First-principles data

Compound; System; Functional; Result
antipolar orthorhombic (Pbca) HfO2 doped with 3.12 cat.% Ba, charge-compensated by oxygen vacancies on 1.56% of the O sites; epitaxially strained to the (111) plane of the polar phase at 0% biaxial strain, in its own lowest-energy orientation, single Hf31BaO63 SQS; r2SCAN+rVV10; "effective coordination number around Ba 7.3; mean interatomic distance from Ba to its bonded neighbors 2.617 Å; effective coordination number around Hf 6.7; mean interatomic distance from Hf to its bonded neighbors 2.132 Å; effective coordination number around O 3.3; mean interatomic distance from O to its bonded neighbors 2.131 Å"
monoclinic (P21/c) Hf0.5Zr0.5O2 with Ba on 3.12% of the cation sites and compensating vacancies on 1.56% of the O sites; clamped to the polar phase's (001) plane at -3% biaxial strain, in its own lowest orientation, one quasi-random Zr16Hf15BaO63 cell; r2SCAN+rVV10; "effective coordination number around Ba 5.9; mean interatomic distance from Ba to its bonded neighbors 2.539 Å; effective coordination number around Hf 6.5; mean interatomic distance from Hf to its bonded neighbors 2.100 Å; effective coordination number around Zr 6.5; mean interatomic distance from Zr to its bonded neighbors 2.112 Å"
vacancy-compensated Ba-doped Pca2₁ ZrO2, Ba on 3.12% of cation sites and vacancies on 1.56% of O sites; (111) film, +3% epitaxial strain, one Zr31BaO63 SQS supercell; r2SCAN+rVV10; "effective coordination number around Ba 7.0; mean interatomic distance from Ba to its bonded neighbors 2.619 Å; effective coordination number around Zr 6.3; mean interatomic distance from Zr to its bonded neighbors 2.148 Å; effective coordination number around O 3.2; mean interatomic distance from O to its bonded neighbors 2.150 Å"